Relaxed structures from a DFT study of these cases:
- RuO4 adsorbed on a full inhibitor layer of 2,2,6,6-tetramethyl-3,5-heptanedione (enol) (bound by Hthd → C11H19O2* + ½ H2; 1.7 per nm²) on bare TiN(100)
- the reaction RuO4 → RuO3* + O* at a full inhibitor layer of 2,2,6,6-tetramethyl-3,5-heptanedione (enol) (bound by Hthd → C11H19O2* + ½ H2; 1.7 per nm²) on bare TiN(100)
- the reaction RuO4 → RuO3* + O* at a full inhibitor layer of 2,2,6,6-tetramethyl-3,5-heptanedione (enol) (bound by Hthd → C11H19O2* + ½ H2; 1.7 per nm²), less one molecule per cell, on bare TiN(100)

They can include metastable forms and reference structures, such as a clean host or a free molecule. Learned potentials proposed many of the starting structures, and made any amorphous part.

A slab (C33H57N80O10RuTi80), relaxed in r2SCAN+rVV10 with the first 80 atoms held:
261
Lattice="13.3585 0 0 0 13.3585 0 0 0 25" pbc="T T F"
N 0 0 6
N 6.679 0 6
Ti 4.676 0.668 6
Ti 11.355 0.668 6
N 2.672 1.336 6
N 9.351 1.336 6
Ti 0.668 2.004 6
Ti 7.347 2.004 6
N 5.343 2.672 6
N 12.023 2.672 6
Ti 3.34 3.34 6
Ti 10.019 3.34 6
N 1.336 4.008 6
N 8.015 4.008 6
Ti 6.011 4.676 6
Ti 12.691 4.676 6
N 4.008 5.343 6
N 10.687 5.343 6
Ti 2.004 6.011 6
Ti 8.683 6.011 6
N 0 6.679 6
N 6.679 6.679 6
Ti 4.676 7.347 6
Ti 11.355 7.347 6
N 2.672 8.015 6
N 9.351 8.015 6
Ti 0.668 8.683 6
Ti 7.347 8.683 6
N 5.343 9.351 6
N 12.023 9.351 6
Ti 3.34 10.019 6
Ti 10.019 10.019 6
N 1.336 10.687 6
N 8.015 10.687 6
Ti 6.011 11.355 6
Ti 12.691 11.355 6
N 4.008 12.023 6
N 10.687 12.023 6
Ti 2.004 12.691 6
Ti 8.683 12.691 6
Ti 0 0 8.112
Ti 6.679 0 8.112
N 4.676 0.668 8.112
N 11.355 0.668 8.112
Ti 2.672 1.336 8.112
Ti 9.351 1.336 8.112
N 0.668 2.004 8.112
N 7.347 2.004 8.112
Ti 5.343 2.672 8.112
Ti 12.023 2.672 8.112
N 3.34 3.34 8.112
N 10.019 3.34 8.112
Ti 1.336 4.008 8.112
Ti 8.015 4.008 8.112
N 6.011 4.676 8.112
N 12.691 4.676 8.112
Ti 4.008 5.343 8.112
Ti 10.687 5.343 8.112
N 2.004 6.011 8.112
N 8.683 6.011 8.112
Ti 0 6.679 8.112
Ti 6.679 6.679 8.112
N 4.676 7.347 8.112
N 11.355 7.347 8.112
Ti 2.672 8.015 8.112
Ti 9.351 8.015 8.112
N 0.668 8.683 8.112
N 7.347 8.683 8.112
Ti 5.343 9.351 8.112
Ti 12.023 9.351 8.112
N 3.34 10.019 8.112
N 10.019 10.019 8.112
Ti 1.336 10.687 8.112
Ti 8.015 10.687 8.112
N 6.011 11.355 8.112
N 12.691 11.355 8.112
Ti 4.008 12.023 8.112
Ti 10.687 12.023 8.112
N 2.004 12.691 8.112
N 8.683 12.691 8.112
Ti 4.709 0.673 10.22
Ti 11.38 0.689 10.228
N 2.673 1.343 10.236
Ti 0.638 2.002 10.228
Ti 7.328 2.024 10.239
Ti 3.364 3.332 10.238
Ti 10.01 3.372 10.248
N 8.019 4.007 10.24
Ti 6.055 4.678 10.238
Ti 12.663 4.678 10.244
N 4.011 5.337 10.25
N 10.686 5.345 10.243
Ti 1.981 6.02 10.216
N 6.685 6.673 10.232
Ti 4.713 7.322 10.211
N 2.674 8.009 10.241
N 9.355 8.011 10.234
Ti 7.366 8.641 10.212
Ti 0.633 8.67 10.214
N 5.35 9.349 10.234
Ti 3.332 10.012 10.218
Ti 10.032 9.976 10.217
N 1.334 10.683 10.23
N 8.022 10.68 10.237
Ti 6.021 11.37 10.205
Ti 12.693 11.361 10.221
N 4.005 12.026 10.226
N 10.68 12.021 10.245
Ti 1.987 12.709 10.202
Ti 8.664 12.705 10.231
N 6.685 0.009 10.264
N 13.357 0.001 10.252
N 9.352 1.344 10.255
N 5.345 2.679 10.275
N 12.012 2.679 10.282
N 1.33 4.007 10.253
Ti 8.682 6.023 10.293
N 13.35 6.675 10.272
Ti 11.338 7.331 10.256
N 12.021 9.348 10.264
Ti 2.673 1.339 12.223
Ti 1.332 4.01 12.243
Ti 4 5.33 12.237
Ti 2.671 8.023 12.221
Ti 5.325 9.357 12.211
Ti 1.349 10.688 12.216
Ti 8.002 10.713 12.22
Ti 4.013 12.012 12.201
Ti 10.696 12.026 12.231
N 4.648 0.646 12.31
N 11.338 0.641 12.32
Ti 9.341 1.307 12.253
N 0.685 2.014 12.329
N 7.359 2.003 12.332
N 10.023 3.319 12.303
N 5.978 4.679 12.309
N 2.026 6.01 12.346
N 8.688 5.997 12.294
N 4.659 7.357 12.345
N 11.373 7.37 12.277
N 0.697 8.704 12.31
N 7.323 8.725 12.284
N 10.011 10.042 12.316
N 5.999 11.332 12.313
N 12.695 11.355 12.318
N 2.028 12.678 12.294
N 3.324 3.342 12.374
N 12.704 4.668 12.362
Ti 0.038 6.712 12.438
Ti 12.051 9.367 12.427
N 3.341 10.019 12.389
N 8.695 12.676 12.367
Ti 0.012 13.346 12.391
Ti 6.669 13.344 12.421
Ti 5.32 2.64 12.452
Ti 12.015 2.614 12.466
Ti 7.981 3.962 12.649
Ti 10.767 5.338 12.647
Ti 6.645 6.724 12.682
Ti 9.351 8.074 12.655
O 0.136 0.011 14.311
Ru 8.62 6.206 14.265
O 5.377 2.5 14.412
O 8.021 4.229 14.367
O 10.565 5.525 14.36
O 0.044 6.84 14.372
O 6.697 6.819 14.435
O 9.277 8.11 14.412
O 12.084 9.356 14.375
O 6.566 13.29 14.37
H 2.78 0.326 14.459
H 9.394 2.281 14.486
O 11.87 2.347 14.451
H 6.473 10.728 14.688
H 1.394 4.775 14.832
H 10.111 10.847 14.751
H 2.271 11.532 14.79
H 5.444 4.967 14.923
H 9.469 0.574 15.084
H 8.097 11.291 15.112
H 11.561 11.808 15.138
H 3.755 4.457 15.219
C 9.348 1.628 15.362
H 13.14 4.257 15.363
C 0.314 0.311 15.536
C 2.694 0.579 15.521
C 7.14 10.961 15.52
H 2.492 1.649 15.618
C 11.756 1.852 15.616
C 13.226 6.95 15.624
C 11.961 9.103 15.612
H 0.769 11.117 15.603
C 10.716 11.257 15.563
C 6.352 13.348 15.62
C 5.532 2.359 15.662
C 0.751 4.62 15.707
C 4.711 4.716 15.688
C 1.732 11.612 15.739
H 8.359 1.763 15.797
H 2.525 6.733 15.835
H 10.419 4.195 15.86
H 4.488 11.419 15.935
H 3.656 0.373 15.985
H 7.309 10.043 16.083
H 10.106 11.955 16.137
C 12.778 1.106 16.233
C 12.514 7.982 16.233
C 1.572 13.093 16.153
C 5.948 1.159 16.268
H 1.213 3.854 16.334
H 4.569 5.605 16.301
C 10.439 2.068 16.351
H 9.352 8.968 16.376
C 6.516 12.037 16.408
H 7.27 4.252 16.491
C 0.605 5.929 16.488
C 11.193 10.12 16.467
H 2.296 11.053 16.487
C 5.22 3.568 16.553
C 10.282 3.543 16.722
C 1.986 6.543 16.766
C 5.12 11.55 16.816
H 9.286 3.712 17.135
C 9.996 9.421 17.128
H 3.22 2.945 17.181
C 6.521 4.008 17.243
H 12.92 11.253 17.181
H 5.915 1.132 17.348
H 12.783 1.051 17.311
H 1.887 7.485 17.309
H 12.39 7.919 17.303
H 5.197 10.582 17.319
H 2.583 5.855 17.368
H 8.366 12.59 17.414
H 10.501 0.182 17.465
H 11.014 3.799 17.491
H 4.631 12.254 17.492
C 10.321 1.244 17.634
C 4.178 3.221 17.626
C 12.076 10.697 17.582
H 12.203 5.446 17.67
H 9.432 10.156 17.707
C 7.365 12.24 17.665
C 1.628 13.262 17.67
C 13.259 5.662 17.82
H 10.331 8.64 17.814
H 6.913 3.222 17.894
H 6.326 4.893 17.855
H 1.576 0.958 17.95
H 9.311 1.365 18.034
H 2.571 12.864 18.049
H 12.46 9.916 18.241
H 7.458 11.29 18.197
H 11.48 11.384 18.189
H 0.817 12.733 18.173
H 4.501 2.404 18.274
H 4.015 4.098 18.258
H 0.365 4.802 18.31
H 11.017 1.591 18.401
H 6.917 12.96 18.352
H 13.345 6.51 18.502

A slab (C22H38N80O8RuTi80), relaxed in r2SCAN+rVV10 with the first 80 atoms held:
229
Lattice="13.3585 0 0 0 13.3585 0 0 0 25" pbc="T T F"
N 0 0 6
N 6.679 0 6
Ti 4.676 0.668 6
Ti 11.355 0.668 6
N 2.672 1.336 6
N 9.351 1.336 6
Ti 0.668 2.004 6
Ti 7.347 2.004 6
N 5.343 2.672 6
N 12.023 2.672 6
Ti 3.34 3.34 6
Ti 10.019 3.34 6
N 1.336 4.008 6
N 8.015 4.008 6
Ti 6.011 4.676 6
Ti 12.691 4.676 6
N 4.008 5.343 6
N 10.687 5.343 6
Ti 2.004 6.011 6
Ti 8.683 6.011 6
N 0 6.679 6
N 6.679 6.679 6
Ti 4.676 7.347 6
Ti 11.355 7.347 6
N 2.672 8.015 6
N 9.351 8.015 6
Ti 0.668 8.683 6
Ti 7.347 8.683 6
N 5.343 9.351 6
N 12.023 9.351 6
Ti 3.34 10.019 6
Ti 10.019 10.019 6
N 1.336 10.687 6
N 8.015 10.687 6
Ti 6.011 11.355 6
Ti 12.691 11.355 6
N 4.008 12.023 6
N 10.687 12.023 6
Ti 2.004 12.691 6
Ti 8.683 12.691 6
Ti 0 0 8.112
Ti 6.679 0 8.112
N 4.676 0.668 8.112
N 11.355 0.668 8.112
Ti 2.672 1.336 8.112
Ti 9.351 1.336 8.112
N 0.668 2.004 8.112
N 7.347 2.004 8.112
Ti 5.343 2.672 8.112
Ti 12.023 2.672 8.112
N 3.34 3.34 8.112
N 10.019 3.34 8.112
Ti 1.336 4.008 8.112
Ti 8.015 4.008 8.112
N 6.011 4.676 8.112
N 12.691 4.676 8.112
Ti 4.008 5.343 8.112
Ti 10.687 5.343 8.112
N 2.004 6.011 8.112
N 8.683 6.011 8.112
Ti 0 6.679 8.112
Ti 6.679 6.679 8.112
N 4.676 7.347 8.112
N 11.355 7.347 8.112
Ti 2.672 8.015 8.112
Ti 9.351 8.015 8.112
N 0.668 8.683 8.112
N 7.347 8.683 8.112
Ti 5.343 9.351 8.112
Ti 12.023 9.351 8.112
N 3.34 10.019 8.112
N 10.019 10.019 8.112
Ti 1.336 10.687 8.112
Ti 8.015 10.687 8.112
N 6.011 11.355 8.112
N 12.691 11.355 8.112
Ti 4.008 12.023 8.112
Ti 10.687 12.023 8.112
N 2.004 12.691 8.112
N 8.683 12.691 8.112
Ti 4.707 0.609 10.216
Ti 11.379 0.674 10.223
N 2.676 1.335 10.247
N 9.352 1.323 10.243
Ti 0.633 1.991 10.222
Ti 7.334 1.982 10.218
N 5.338 2.66 10.24
Ti 3.34 3.338 10.226
Ti 10.039 3.335 10.212
N 1.335 4.002 10.237
N 8.018 3.999 10.238
Ti 6.011 4.676 10.215
Ti 12.691 4.676 10.236
N 10.688 5.349 10.237
N 4.005 5.352 10.238
Ti 1.984 6.017 10.212
Ti 8.683 6.013 10.226
N 6.684 6.691 10.24
Ti 4.689 7.369 10.218
Ti 11.39 7.36 10.222
N 2.671 8.028 10.243
N 9.347 8.016 10.247
Ti 0.644 8.678 10.224
Ti 7.316 8.742 10.216
N 5.343 9.354 10.234
Ti 3.394 10.05 10.222
Ti 10.014 10.016 10.225
N 8.016 10.687 10.233
Ti 12.691 11.355 10.238
N 4.007 12.022 10.233
Ti 2.01 12.694 10.226
Ti 8.629 12.66 10.222
N 6.68 13.355 10.234
N 12.021 2.674 10.262
N 0.002 6.677 10.262
N 12.018 9.359 10.273
N 1.344 10.682 10.25
Ti 6.011 11.355 10.316
N 10.679 12.028 10.25
N 0.005 13.351 10.273
Ti 9.358 1.345 12.219
Ti 2.672 1.353 12.225
Ti 5.337 2.691 12.226
Ti 1.335 4.013 12.23
Ti 8.012 4.023 12.222
Ti 4.011 5.328 12.222
Ti 10.688 5.338 12.23
Ti 6.686 6.66 12.226
Ti 2.665 8.006 12.219
Ti 9.351 7.997 12.225
Ti 1.315 10.688 12.233
Ti 10.709 12.023 12.232
N 4.66 0.702 12.316
N 11.331 0.658 12.318
N 0.687 2.02 12.319
N 9.996 3.347 12.328
N 12.691 4.676 12.341
N 2.026 6.004 12.329
N 11.336 7.331 12.32
N 7.362 8.649 12.317
N 0.692 8.694 12.318
N 3.31 9.998 12.316
N 10.011 10.017 12.332
N 6.014 11.354 12.306
N 2.011 12.693 12.331
N 8.713 12.712 12.317
Ti 13.353 0.019 12.448
N 7.351 2.018 12.359
Ti 12.021 2.672 12.416
N 3.34 3.339 12.387
N 6.011 4.675 12.386
N 8.683 6.012 12.386
Ti 0.001 6.679 12.417
N 4.671 7.333 12.358
Ti 12.028 9.333 12.445
N 12.691 11.355 12.358
Ti 6.697 0.061 12.703
Ti 5.323 9.291 12.703
Ti 8.066 10.673 12.679
Ti 3.963 12.035 12.683
Ru 5.997 11.36 14.289
O 0.031 0.157 14.392
O 11.941 2.584 14.36
O 0.081 6.771 14.362
O 11.99 9.196 14.39
O 5.356 9.416 14.438
O 7.938 10.722 14.416
O 4.064 11.997 14.424
O 6.649 13.3 14.438
H 10.482 4.541 14.714
H 1.484 4.79 14.741
H 9.208 2.434 14.829
H 2.801 6.882 14.804
H 10.43 11.067 14.835
H 1.58 11.641 14.847
H 2.669 0.52 15.245
H 9.35 8.826 15.227
C 0.031 0.393 15.641
C 11.783 2.303 15.589
C 0.235 7.054 15.591
C 11.982 8.959 15.638
C 10.642 4.53 15.796
C 1.362 4.823 15.828
C 9.358 2.384 15.912
C 2.663 6.961 15.887
C 10.721 11.119 15.886
C 1.289 11.591 15.897
H 11.57 5.065 16.009
H 0.386 10.985 15.993
H 11.626 11.724 15.98
H 0.44 4.294 16.081
H 9.349 1.335 16.213
C 12.537 1.329 16.249
H 2.681 8.017 16.161
C 12.834 8.026 16.25
C 2.373 0.466 16.295
C 10.675 3.083 16.303
H 2.2 4.288 16.28
H 9.817 5.072 16.265
C 1.346 6.279 16.307
C 9.636 8.886 16.279
H 8.51 2.885 16.387
H 3.513 6.468 16.366
H 2.106 11.096 16.425
H 9.906 11.617 16.413
C 10.928 9.71 16.451
C 1.081 13 16.46
H 2.239 1.475 16.692
H 9.766 7.879 16.683
H 8.808 9.377 16.795
H 3.196 13.337 16.821
H 12.47 1.299 17.324
H 12.897 8.055 17.324
C 10.819 3.083 17.824
C 1.221 6.31 17.829
C 11.269 9.802 17.939
C 0.732 12.91 17.946
H 11.783 3.494 18.133
H 12.246 10.263 18.099
H 13.11 12.453 18.102
H 10.72 2.08 18.242
H 0.26 5.908 18.159
H 1.33 7.32 18.226
H 10.032 3.7 18.263
H 2.011 5.697 18.269
H 0.738 0.53 18.429
H 11.264 8.823 18.422
H 10.518 10.417 18.44
H 1.477 12.292 18.451

A slab (C22H38N80O8RuTi80), relaxed in r2SCAN+rVV10 with the first 80 atoms held:
229
Lattice="13.3585 0 0 0 13.3585 0 0 0 25" pbc="T T F"
N 0 0 6
N 6.679 0 6
Ti 4.676 0.668 6
Ti 11.355 0.668 6
N 2.672 1.336 6
N 9.351 1.336 6
Ti 0.668 2.004 6
Ti 7.347 2.004 6
N 5.343 2.672 6
N 12.023 2.672 6
Ti 3.34 3.34 6
Ti 10.019 3.34 6
N 1.336 4.008 6
N 8.015 4.008 6
Ti 6.011 4.676 6
Ti 12.691 4.676 6
N 4.008 5.343 6
N 10.687 5.343 6
Ti 2.004 6.011 6
Ti 8.683 6.011 6
N 0 6.679 6
N 6.679 6.679 6
Ti 4.676 7.347 6
Ti 11.355 7.347 6
N 2.672 8.015 6
N 9.351 8.015 6
Ti 0.668 8.683 6
Ti 7.347 8.683 6
N 5.343 9.351 6
N 12.023 9.351 6
Ti 3.34 10.019 6
Ti 10.019 10.019 6
N 1.336 10.687 6
N 8.015 10.687 6
Ti 6.011 11.355 6
Ti 12.691 11.355 6
N 4.008 12.023 6
N 10.687 12.023 6
Ti 2.004 12.691 6
Ti 8.683 12.691 6
Ti 0 0 8.112
Ti 6.679 0 8.112
N 4.676 0.668 8.112
N 11.355 0.668 8.112
Ti 2.672 1.336 8.112
Ti 9.351 1.336 8.112
N 0.668 2.004 8.112
N 7.347 2.004 8.112
Ti 5.343 2.672 8.112
Ti 12.023 2.672 8.112
N 3.34 3.34 8.112
N 10.019 3.34 8.112
Ti 1.336 4.008 8.112
Ti 8.015 4.008 8.112
N 6.011 4.676 8.112
N 12.691 4.676 8.112
Ti 4.008 5.343 8.112
Ti 10.687 5.343 8.112
N 2.004 6.011 8.112
N 8.683 6.011 8.112
Ti 0 6.679 8.112
Ti 6.679 6.679 8.112
N 4.676 7.347 8.112
N 11.355 7.347 8.112
Ti 2.672 8.015 8.112
Ti 9.351 8.015 8.112
N 0.668 8.683 8.112
N 7.347 8.683 8.112
Ti 5.343 9.351 8.112
Ti 12.023 9.351 8.112
N 3.34 10.019 8.112
N 10.019 10.019 8.112
Ti 1.336 10.687 8.112
Ti 8.015 10.687 8.112
N 6.011 11.355 8.112
N 12.691 11.355 8.112
Ti 4.008 12.023 8.112
Ti 10.687 12.023 8.112
N 2.004 12.691 8.112
N 8.683 12.691 8.112
Ti 4.707 0.609 10.215
Ti 11.379 0.674 10.225
N 2.676 1.335 10.246
N 9.352 1.323 10.244
Ti 0.632 1.99 10.22
Ti 7.334 1.981 10.218
N 5.338 2.66 10.24
Ti 3.34 3.339 10.226
Ti 10.039 3.335 10.212
N 1.335 4.001 10.237
N 8.018 3.999 10.237
Ti 6.012 4.675 10.214
Ti 12.69 4.675 10.236
N 10.688 5.349 10.237
N 4.005 5.352 10.237
Ti 1.984 6.017 10.211
Ti 8.684 6.013 10.226
N 6.685 6.691 10.24
Ti 4.688 7.368 10.218
Ti 11.39 7.361 10.221
N 2.671 8.028 10.243
N 9.346 8.016 10.247
Ti 0.643 8.676 10.224
Ti 7.316 8.743 10.216
N 5.343 9.355 10.236
Ti 3.393 10.049 10.223
Ti 10.013 10.016 10.226
N 8.015 10.688 10.234
Ti 12.691 11.354 10.238
N 4.007 12.022 10.234
Ti 2.009 12.693 10.225
Ti 8.63 12.66 10.222
N 6.68 13.354 10.235
N 12.021 2.674 10.262
N 0.001 6.676 10.262
N 12.017 9.359 10.273
N 1.344 10.681 10.251
Ti 6.012 11.357 10.321
N 10.679 12.028 10.251
N 0.005 13.35 10.273
Ti 9.356 1.345 12.221
Ti 2.672 1.355 12.225
Ti 5.338 2.69 12.226
Ti 1.335 4.013 12.229
Ti 8.011 4.025 12.221
Ti 4.012 5.327 12.222
Ti 10.687 5.338 12.229
Ti 6.686 6.66 12.226
Ti 2.665 8.005 12.22
Ti 9.35 7.996 12.226
Ti 1.311 10.687 12.234
Ti 10.711 12.023 12.233
N 4.661 0.703 12.314
N 11.331 0.657 12.32
N 0.688 2.02 12.319
N 9.997 3.347 12.326
N 12.69 4.675 12.343
N 2.026 6.002 12.326
N 11.336 7.331 12.32
N 0.692 8.693 12.32
N 7.363 8.651 12.318
N 3.31 9.999 12.318
N 10.012 10.017 12.332
N 6.008 11.35 12.311
N 2.012 12.692 12.33
N 8.711 12.712 12.315
Ti 13.355 0.019 12.445
N 7.352 2.019 12.355
Ti 12.022 2.671 12.418
N 3.341 3.338 12.387
N 6.012 4.675 12.386
N 8.683 6.012 12.388
Ti 0.001 6.679 12.419
N 4.671 7.333 12.36
Ti 12.026 9.331 12.447
N 12.69 11.354 12.358
Ti 6.697 0.057 12.705
Ti 5.323 9.284 12.698
Ti 8.066 10.675 12.682
Ti 3.957 12.039 12.677
Ru 6.03 11.389 14.291
O 0.04 0.151 14.39
O 11.945 2.576 14.363
O 0.084 6.769 14.364
O 11.986 9.192 14.392
O 5.378 9.439 14.427
O 7.961 10.736 14.422
O 4.085 12.01 14.415
O 6.67 13.326 14.446
H 9.236 2.515 14.695
H 2.768 6.786 14.7
H 10.608 4.585 14.781
H 1.346 4.727 14.809
H 1.62 11.643 14.845
H 10.442 11.073 14.852
H 9.352 8.822 15.199
H 2.671 0.516 15.284
C 0.027 0.375 15.64
C 11.766 2.273 15.585
C 0.247 7.062 15.591
C 11.978 8.952 15.64
C 9.329 2.369 15.776
C 2.683 6.937 15.78
C 10.643 4.5 15.87
C 1.34 4.824 15.898
H 0.379 10.973 15.934
C 10.715 11.106 15.908
C 1.289 11.575 15.883
H 9.299 1.298 15.986
H 2.729 8.008 15.988
H 11.616 11.711 16.03
C 12.519 1.299 16.247
H 8.46 2.833 16.249
H 11.541 5.016 16.217
C 2.36 0.448 16.328
C 10.629 3.024 16.285
H 0.447 4.32 16.272
H 2.217 4.307 16.294
H 9.772 5.014 16.281
C 1.375 6.304 16.297
H 3.546 6.462 16.253
C 12.843 8.028 16.251
C 9.629 8.861 16.255
H 2.081 11.065 16.433
H 9.89 11.593 16.43
C 10.916 9.688 16.453
C 1.067 12.976 16.463
H 9.764 7.847 16.638
H 2.215 1.451 16.736
H 8.795 9.336 16.774
H 3.176 13.315 16.862
H 12.436 1.256 17.32
H 12.912 8.063 17.325
C 10.681 2.924 17.808
C 1.328 6.421 17.819
C 11.239 9.757 17.946
C 0.698 12.864 17.943
H 1.455 7.453 18.15
H 12.212 10.221 18.126
H 13.077 12.4 18.08
H 10.561 1.895 18.15
H 11.621 3.315 18.203
H 9.865 3.51 18.237
H 0.385 6.04 18.221
H 2.14 5.833 18.253
H 0.691 0.479 18.438
H 11.235 8.77 18.411
H 10.479 10.359 18.448
H 1.44 12.246 18.451

A slab (C22H38N80O8RuTi80), relaxed in r2SCAN+rVV10 with the first 80 atoms held:
229
Lattice="13.3585 0 0 0 13.3585 0 0 0 25" pbc="T T F"
N 0 0 6
N 6.679 0 6
Ti 4.676 0.668 6
Ti 11.355 0.668 6
N 2.672 1.336 6
N 9.351 1.336 6
Ti 0.668 2.004 6
Ti 7.347 2.004 6
N 5.343 2.672 6
N 12.023 2.672 6
Ti 3.34 3.34 6
Ti 10.019 3.34 6
N 1.336 4.008 6
N 8.015 4.008 6
Ti 6.011 4.676 6
Ti 12.691 4.676 6
N 4.008 5.343 6
N 10.687 5.343 6
Ti 2.004 6.011 6
Ti 8.683 6.011 6
N 0 6.679 6
N 6.679 6.679 6
Ti 4.676 7.347 6
Ti 11.355 7.347 6
N 2.672 8.015 6
N 9.351 8.015 6
Ti 0.668 8.683 6
Ti 7.347 8.683 6
N 5.343 9.351 6
N 12.023 9.351 6
Ti 3.34 10.019 6
Ti 10.019 10.019 6
N 1.336 10.687 6
N 8.015 10.687 6
Ti 6.011 11.355 6
Ti 12.691 11.355 6
N 4.008 12.023 6
N 10.687 12.023 6
Ti 2.004 12.691 6
Ti 8.683 12.691 6
Ti 0 0 8.112
Ti 6.679 0 8.112
N 4.676 0.668 8.112
N 11.355 0.668 8.112
Ti 2.672 1.336 8.112
Ti 9.351 1.336 8.112
N 0.668 2.004 8.112
N 7.347 2.004 8.112
Ti 5.343 2.672 8.112
Ti 12.023 2.672 8.112
N 3.34 3.34 8.112
N 10.019 3.34 8.112
Ti 1.336 4.008 8.112
Ti 8.015 4.008 8.112
N 6.011 4.676 8.112
N 12.691 4.676 8.112
Ti 4.008 5.343 8.112
Ti 10.687 5.343 8.112
N 2.004 6.011 8.112
N 8.683 6.011 8.112
Ti 0 6.679 8.112
Ti 6.679 6.679 8.112
N 4.676 7.347 8.112
N 11.355 7.347 8.112
Ti 2.672 8.015 8.112
Ti 9.351 8.015 8.112
N 0.668 8.683 8.112
N 7.347 8.683 8.112
Ti 5.343 9.351 8.112
Ti 12.023 9.351 8.112
N 3.34 10.019 8.112
N 10.019 10.019 8.112
Ti 1.336 10.687 8.112
Ti 8.015 10.687 8.112
N 6.011 11.355 8.112
N 12.691 11.355 8.112
Ti 4.008 12.023 8.112
Ti 10.687 12.023 8.112
N 2.004 12.691 8.112
N 8.683 12.691 8.112
N 6.685 0.012 10.24
Ti 4.689 0.69 10.219
Ti 11.39 0.682 10.221
N 2.671 1.349 10.243
N 9.347 1.337 10.247
Ti 0.643 1.997 10.225
Ti 7.316 2.063 10.216
N 5.343 2.675 10.235
Ti 10.013 3.337 10.226
Ti 3.393 3.37 10.223
N 8.016 4.008 10.234
Ti 12.691 4.675 10.238
N 4.007 5.343 10.234
Ti 2.009 6.014 10.225
Ti 8.63 5.981 10.223
N 6.68 6.675 10.235
Ti 4.707 7.288 10.215
Ti 11.379 7.354 10.225
N 2.676 8.014 10.247
N 9.352 8.002 10.243
Ti 0.632 8.669 10.221
Ti 7.334 8.661 10.218
N 5.338 9.339 10.24
Ti 3.34 10.018 10.226
Ti 10.039 10.014 10.211
N 1.335 10.681 10.237
N 8.018 10.679 10.237
Ti 6.012 11.355 10.214
Ti 12.691 11.355 10.236
N 4.005 12.031 10.237
N 10.688 12.029 10.237
Ti 1.984 12.696 10.211
Ti 8.684 12.692 10.227
N 12.017 2.68 10.273
N 1.344 4.002 10.251
Ti 6.012 4.676 10.312
N 10.679 5.349 10.251
N 0.005 6.671 10.273
N 12.021 9.354 10.262
N 0.002 13.356 10.262
Ti 2.666 1.326 12.22
Ti 9.35 1.319 12.226
Ti 1.312 4.008 12.234
Ti 10.71 5.342 12.233
Ti 2.673 8.034 12.225
Ti 9.356 8.026 12.22
Ti 5.338 9.37 12.226
Ti 1.335 10.692 12.229
Ti 8.011 10.704 12.222
Ti 4.012 12.006 12.222
Ti 10.688 12.018 12.229
Ti 6.686 13.339 12.226
N 11.336 0.652 12.32
N 0.692 2.014 12.321
N 7.363 1.971 12.316
N 3.311 3.319 12.318
N 10.011 3.339 12.331
N 6.009 4.674 12.309
N 2.013 6.012 12.331
N 8.712 6.032 12.316
N 11.331 7.337 12.32
N 4.661 7.381 12.315
N 0.687 8.699 12.319
N 9.997 10.027 12.326
N 12.691 11.355 12.343
N 2.026 12.682 12.325
Ti 0.001 -0.001 12.419
N 4.672 0.654 12.359
Ti 12.028 2.652 12.448
N 12.69 4.675 12.358
Ti 13.354 6.698 12.445
N 7.352 8.697 12.357
Ti 12.022 9.351 12.419
N 3.34 10.017 12.387
N 6.012 11.355 12.386
N 8.683 12.692 12.387
Ti 5.325 2.609 12.7
Ti 8.061 3.997 12.683
Ti 3.958 5.358 12.679
Ti 6.698 6.738 12.702
Ru 6.027 4.685 14.291
O 0.084 0.088 14.363
O 11.987 2.513 14.393
O 5.374 2.74 14.433
O 7.96 4.044 14.424
O 4.084 5.318 14.415
O 6.666 6.627 14.44
O 0.038 6.831 14.389
O 11.943 9.257 14.365
H 2.774 0.108 14.702
H 9.238 9.188 14.707
H 1.601 4.959 14.839
H 10.607 11.266 14.785
H 1.357 11.408 14.799
H 10.451 4.394 14.855
H 9.354 2.146 15.211
H 2.666 7.198 15.262
C 0.25 0.381 15.589
C 11.985 2.274 15.641
C 0.029 7.057 15.639
C 11.768 8.955 15.587
C 2.685 0.256 15.783
C 9.333 9.049 15.788
C 10.72 4.428 15.912
C 1.288 4.897 15.883
C 10.645 11.182 15.874
C 1.344 11.501 15.889
H 2.73 1.327 15.993
H 0.38 4.295 15.953
H 11.618 5.036 16.036
H 9.303 7.98 16.006
C 12.85 1.35 16.25
C 12.523 7.981 16.248
H 11.542 11.701 16.219
C 9.639 2.182 16.264
C 2.366 7.13 16.31
H 8.465 9.517 16.26
C 10.634 9.707 16.291
H 0.448 10.995 16.256
H 2.219 10.982 16.288
H 9.773 11.694 16.287
C 1.377 12.979 16.294
H 3.548 13.139 16.256
H 2.09 4.392 16.422
H 9.891 4.911 16.431
C 10.924 3.011 16.457
C 1.074 6.301 16.458
H 9.777 1.166 16.644
H 2.227 8.134 16.719
H 8.807 2.653 16.791
H 3.187 6.638 16.834
H 12.922 1.385 17.324
H 12.441 7.938 17.321
C 10.692 9.61 17.814
C 1.326 13.088 17.817
C 11.253 3.082 17.949
C 0.715 6.196 17.941
H 12.227 3.545 18.124
H 13.097 5.73 18.087
H 1.456 0.759 18.153
H 10.573 8.581 18.159
H 11.635 10.001 18.204
H 9.88 10.198 18.245
H 2.135 12.496 18.249
H 0.381 12.708 18.214
H 11.25 2.095 18.416
H 1.462 5.581 18.447
H 0.709 7.172 18.431
H 10.496 3.685 18.453
